Simulation summary

Calculations on a neutral O vacancy (site 2 of 2) in HfZrGe2O8 (C2) (24-atom cell, from the pure elements) with GGA-PBE (remark: doubtful: it relaxed to a cell whose proportions differ from the given one's by over 8%) yield an energy of formation of 3.8 eV. With r²SCAN, we obtain for the (001) surface plane of SnCuAg (I4/mmm, no. 139) (13.3 Å film) a density of states within about 0.2 eV of the Fermi energy of 0.428 states/eV per atom.